Computed values

When K2Zn3H8 [#14] is calculated with HSE06, the computed VBM–CBM gap is 4.71 eV.

We ran r²SCAN on Sc2FeCo5Si2 [P4/mbm] and found that its maximum local magnetic moment is 3.10 Bohr magnetons, its magnetization is 0.63 T, its magnitude of the spin polarisation of the Fermi-level density of states is 100 % and its energy by which FM order is favored over the best competing order is 58 meV per magnetic atom.

We ran r²SCAN on Ta3W14In2Se [#38] and found that its V/N is 17.6 A^3/atom.

We ran r²SCAN+rVV10 on Nb16Sn5C12 [P-6m2] and found that its formation energy per atom is -0.57 eV per atom.

When Na3Sc8Zr3S16 [#160] is calculated with PBEsol, the magnetization M is 0.00 μ_B/atom.

When BeSi4O9 [Ccc2] is calculated with PBE0, the magnetization M is 0.00 μ_B/atom.

When La2Zn2O5 [Pnma] is calculated with r²SCAN+U, the V/N is 13.9 A^3/atom.

We ran r²SCAN on Cu2ZnSiTe4 [Pmn21] and found that its magnetization M is 0.00 μ_B/atom.

When Ti7Sn16OsO48 [#65] is calculated with HSE06, the computed band-gap energy (incl. SOC) is 2.08 eV, the mass density is 6.42 g/cm^3 and the formation energy ΔEcp relative to the most competing phases is 33 meV/atom.

We ran r²SCAN on InGa2AlO6 [P21/m] and found that its mass density is 5.64 g/cm^3 and its atomization energy per atom is 5.17 eV per atom.

We ran r²SCAN on the (011) facet of Ti3O [#51] and found that its work function φ is 3.80 eV.

When the (20-1) facet of brannerite-type magnesium metavanadate is calculated with r²SCAN+rVV10, the surface energy is 1.07 J m-2.

We ran r²SCAN on Lu7Pt16Cu8Be [#44] and found that its mass density is 16.09 g/cm^3, its formation energy ΔEcp relative to the most competing phases is 55 meV/atom, its atomization energy per atom is 5.72 eV per atom and its Fermi-level density of states is 0.16 per eV per atom.

We ran r²SCAN on Li4DyAl8 [I4/mmm] and found that its incompressibility is 64 GPa.

When CuMg11Ni12O24 [#12] is calculated with r²SCAN+U, the mass density is 5.34 g/cm^3 and the formation energy ΔEcp relative to the most competing phases is 14 meV/atom.

We ran PBEsol on Hf2TaWC4 [#194] and found that its mass density is 14.19 g/cm^3, its formation energy ΔEcp relative to the most competing phases is 21 meV/atom and its Fermi-level density of states is 0.23 per eV per atom.

When the (116) facet of Li2ZnSe2 [#115] is calculated with r²SCAN+rVV10, the surface energy is 0.53 J m-2.

We ran r²SCAN+rVV10 on Na2LiSi2B6 [#164] and found that its V/N is 13.0 A^3/atom.

We ran r²SCAN+rVV10 on RaZrS3 [#62] and found that its mass density is 5.37 g/cm^3, its formation energy ΔEcp relative to the most competing phases is -17 meV/atom and its atomization energy per atom is 5.49 eV per atom.

We ran r²SCAN on SrSn3F12 [#2] and found that its V/N is 17.5 A^3/atom.

When HfNi12Zn3 [#229] is calculated with r²SCAN, the magnetization M is 0.27 μ_B/atom.

When HfRe2N6 [#60] is calculated with r²SCAN+rVV10, the mass density is 7.76 g/cm^3, the formation energy ΔEcp relative to the most competing phases is 219 meV/atom and the atomization energy per atom is 6.02 eV per atom.

When Pt5Si3 [#55] is calculated with r²SCAN, the magnetization M is 0.00 μ_B/atom.

We ran r²SCAN on the (2-53) facet of TiZnAl17As19 [#1] (remark: on the second side of (2−53), next to As and Ti) and found that its r2SCAN H2* dissociation barrier is 0.34 eV, its r2SCAN TS energy for H2 dissociation relative to the gas-phase molecule and clean surface is -0.06 eV and its r2SCAN final-state (FS) energy of H2 split into neighbouring adsorbates is -0.57 eV.

When Mo3ReSi8 [#6] is calculated with r²SCAN, the incompressibility is 210 GPa.

We ran r²SCAN+rVV10 on Ba3Sc8In3S16 [#166] and found that its incompressibility is 52 GPa.

We ran r²SCAN on the (107) surface of Mg2Ti5C2N5 [Immm] and found that its work function φ is 3.77 eV.

When CdZnPBr [#33] is calculated with HSE06, the computed VBM–CBM gap is 2.41 eV.

When TiTaC2 [#141] is calculated with r²SCAN, the mass density is 9.86 g/cm^3, the formation energy ΔEcp relative to the most competing phases is -3 meV/atom, the atomization energy per atom is 7.87 eV per atom and the Fermi-level density of states is 0.27 per eV per atom.

We ran r²SCAN+rVV10 on the (121) surface of epsilon-Cu3Sn [Pmmn] and found that its surface energy is 1.33 J m-2.

We ran r²SCAN on LaZr35 [P6/mmm] and found that its mass density is 6.55 g/cm^3, its formation energy ΔEcp relative to the most competing phases is 32 meV/atom, its atomization energy per atom is 5.61 eV per atom and its Fermi-level density of states is 0.85 per eV per atom.

We ran r²SCAN on Sr2HfTaO6 [#14] and found that its V/N is 13.3 A^3/atom.